Computed values

We ran r2SCAN meta-GGA on ScNi$_{4}$As$_{2}$ (P4$_{2}$/mnm) (relaxed using the r2SCAN functional) and found that its G/A (ballistic) across (001) is 0.595 ×10¹⁵ S/m², its G/A (ballistic) across (100) is 0.339 ×10¹⁵ S/m², its G/A (ballistic) across (110) is 0.351 ×10¹⁵ S/m², its G/A (ballistic) across (101) is 0.550 ×10¹⁵ S/m² and its G/A (ballistic) across (111) is 0.523 ×10¹⁵ S/m².
We ran DFT (PBEsol) on LiPt$_{2}$ (Fd$\bar{3}$m) (relaxed using the r2SCAN functional) and found that its G/A (ballistic) across (001) is 0.596 ×10¹⁵ S/m², its G/A (ballistic) across (110) is 0.592 ×10¹⁵ S/m² and its G/A (ballistic) across (111) is 0.547 ×10¹⁵ S/m².
When Cu$_{3}$Al (Pmmn) (in the setting with a < b) is calculated with r2SCAN meta-GGA (remark: not checked against measurements), the G/A (ballistic) across (111) is 0.983 ×10¹⁵ S/m² and the direction-averaged specific Sharvin conductance is 0.975 ×10¹⁵ S/m².
We ran r2SCAN+SOC on B20 RhGe (P2$_{1}$3) (relaxed using the r2SCAN functional) and found that its G/A (ballistic) across (001) is 0.119 ×10¹⁵ S/m², its G/A (ballistic) across (110) is 0.118 ×10¹⁵ S/m² and its G/A (ballistic) across (111) is 0.119 ×10¹⁵ S/m².
When TaNi$_{2}$TeSe (Pnma) (DFT-r2SCAN optimised structure, b$_{0}$ < a$_{0}$ < c$_{0}$) is calculated with DFT (PBEsol) (remark: without dispersion, so weakly bound layers or chains may lie too far apart), the G/A (ballistic) across (111) is 0.410 ×10¹⁵ S/m².
When YPtGe (Pnma) (DFT-r2SCAN optimised structure, b$_{0}$ < a$_{0}$ < c$_{0}$) is calculated with r2SCAN meta-GGA, the G/A (ballistic) across (111) is 0.479 ×10¹⁵ S/m².
When HfAuGa (P$\bar{6}$m2) (relaxed using the r2SCAN functional) is calculated with r2SCAN+SOC, the G/A (ballistic) across (0001) is 0.194 ×10¹⁵ S/m², the G/A (ballistic) across (10$\bar{1}$0) is 0.176 ×10¹⁵ S/m², the G/A (ballistic) across (11$\bar{2}$0) is 0.179 ×10¹⁵ S/m² and the G/A (ballistic) across (10$\bar{1}$1) is 0.188 ×10¹⁵ S/m².
We ran HSE06 hybrid DFT on Pd$_{2}$Be (I4/mmm) (relaxed using the r2SCAN functional) and found that its G/A (ballistic) across (001) is 0.765 ×10¹⁵ S/m², its G/A (ballistic) across (100) is 0.839 ×10¹⁵ S/m², its G/A (ballistic) across (110) is 0.820 ×10¹⁵ S/m², its G/A (ballistic) across (101) is 0.817 ×10¹⁵ S/m² and its G/A (ballistic) across (111) is 0.827 ×10¹⁵ S/m².
We ran LAK on ZrAuGa (P$\bar{6}$m2) (relaxed using the r2SCAN functional) and found that its G/A (ballistic) across (0001) is 0.176 ×10¹⁵ S/m², its G/A (ballistic) across (10$\bar{1}$0) is 0.161 ×10¹⁵ S/m², its G/A (ballistic) across (11$\bar{2}$0) is 0.163 ×10¹⁵ S/m² and its G/A (ballistic) across (10$\bar{1}$1) is 0.173 ×10¹⁵ S/m².
We ran DFT (PBEsol) on theta-CuAl$_{2}$ (remark: not checked against measurements) and found that its G/A (ballistic) across (001) is 1.14 ×10¹⁵ S/m², its G/A (ballistic) across (100) is 0.964 ×10¹⁵ S/m², its G/A (ballistic) across (110) is 0.921 ×10¹⁵ S/m², its G/A (ballistic) across (101) is 1.02 ×10¹⁵ S/m², its G/A (ballistic) across (111) is 1.01 ×10¹⁵ S/m² and its direction-averaged specific Sharvin conductance is 0.995 ×10¹⁵ S/m².
When AuCu3-type MgPd$_{3}$ is calculated with r2SCAN+SOC (remark: not checked against measurements), the G/A (ballistic) across (001) is 0.854 ×10¹⁵ S/m², the G/A (ballistic) across (110) is 0.899 ×10¹⁵ S/m², the G/A (ballistic) across (111) is 0.907 ×10¹⁵ S/m² and the direction-averaged specific Sharvin conductance is 0.888 ×10¹⁵ S/m².
When A7 P (relaxed using the r2SCAN functional) is calculated with DFT (PBEsol) (remark: without dispersion, so weakly bound layers or chains may lie too far apart), the G/A (ballistic) across (0001) is 0.243 ×10¹⁵ S/m², the G/A (ballistic) across (10$\bar{1}$0) is 0.256 ×10¹⁵ S/m², the G/A (ballistic) across (11$\bar{2}$0) is 0.260 ×10¹⁵ S/m² and the G/A (ballistic) across (10$\bar{1}$1) is 0.259 ×10¹⁵ S/m².
When La$_{2}$Ni$_{3}$ (Cmce) (r2SCAN-optimized geometry with lattice parameters a < c < b) is calculated with r2SCAN+SOC, the G/A (ballistic) across (001) is 0.452 ×10¹⁵ S/m², the G/A (ballistic) across (100) is 0.460 ×10¹⁵ S/m², the G/A (ballistic) across (010) is 0.427 ×10¹⁵ S/m², the G/A (ballistic) across (110) is 0.464 ×10¹⁵ S/m², the G/A (ballistic) across (101) is 0.456 ×10¹⁵ S/m² and the G/A (ballistic) across (011) is 0.442 ×10¹⁵ S/m².
We ran r2SCAN meta-GGA on Sr$_{3}$Rh$_{8}$B$_{6}$ (Fmmm) (relaxed using the r2SCAN functional, a the shortest axis and c the longest) and found that its G/A (ballistic) across (001) is 0.318 ×10¹⁵ S/m², its G/A (ballistic) across (100) is 0.346 ×10¹⁵ S/m², its G/A (ballistic) across (010) is 0.298 ×10¹⁵ S/m², its G/A (ballistic) across (110) is 0.331 ×10¹⁵ S/m², its G/A (ballistic) across (101) is 0.355 ×10¹⁵ S/m² and its G/A (ballistic) across (011) is 0.339 ×10¹⁵ S/m².
We ran DFT (PBEsol) on mitrofanovite Pt3Te4 (R-3m) (r2SCAN structure) (remark: without dispersion, so weakly bound layers or chains may lie too far apart) and found that its G/A (ballistic) across (0001) is 0.252 ×10¹⁵ S/m², its G/A (ballistic) across (10$\bar{1}$0) is 0.418 ×10¹⁵ S/m², its G/A (ballistic) across (11$\bar{2}$0) is 0.414 ×10¹⁵ S/m² and its G/A (ballistic) across (10$\bar{1}$1) is 0.419 ×10¹⁵ S/m².
When Cu2Cd Laves phase (P63/mmc) (r2SCAN structure) is calculated with HSE06 hybrid DFT, the G/A (ballistic) across (0001) is 0.674 ×10¹⁵ S/m², the G/A (ballistic) across (10$\bar{1}$0) is 0.837 ×10¹⁵ S/m², the G/A (ballistic) across (11$\bar{2}$0) is 0.861 ×10¹⁵ S/m² and the G/A (ballistic) across (10$\bar{1}$1) is 0.816 ×10¹⁵ S/m².